rhombohedral Ir4Sb4SeS3 (space group R3)
functional: vdW-DF2
computed band gap: 1.5 eV

monoclinic Al5GaP4Sb2 (space group Cm)
functional: GW (G0W0 from PBE)
computed band gap: 1.4 eV

rhombohedral Cd4MgS4Te (space group R3m)
functional: AM05
remark: doubtful: the gap is so narrow that the bands may be crossed or inverted
computed band gap: 0.0 eV

cubic YbCsF3 (space group Pm-3m)
functional: PBEsol
remark: 4f levels left out
computed band gap: 7.2 eV